Computed values

When the N-vacancy pair (NO–VO) in cubic yttrium(III) oxide (space group Ia-3) (defect charge of +1) is calculated with DFT (r2SCAN), the avg. Bader charge (2 Y sites, 3.8 Å from defect center) is 2.16 e, the Bader effective charge of an individual O atom at a distance of 4.0 Å from the defect center is -1.48 e, the Bader effective charge of an individual O atom at a distance of 4.1 Å from the defect center is -1.48 e, the Bader effective charge of an individual O atom at a distance of 4.3 Å from the defect center is -1.46 e, the Bader effective charge of an individual O atom at a distance of 4.4 Å from the defect center is -1.46 e and the Bader effective charge of an individual O atom at a distance of 5.1 Å from the defect center is -1.44 e.